First-principles data

olivine-type Mg₂GeS₄; AMSET without the carriers' screening of phonons (r2SCAN's bands fitted to HSE06's, with spin-orbit coupling); ratio of POP to total scattering rate for holes in the pristine crystal at T = 300 K 96 %; best-to-worst-axis S²σ ratio at 300 K from AMSET, at the hole concentration that maximises the best-axis S²σ 1.9; (S²σ)_max for hole doping along the highest-PF axis (AMSET, T = 300 K) 5.1 μW/(cm K²); p-type conductivity at p = 10¹⁹ cm⁻³ and 300 K (AMSET) 10 S/cm; hole drift mobility μ computed using AMSET at a carrier density of 10¹⁹ cm⁻³ and 300 K 7 cm²/(V s)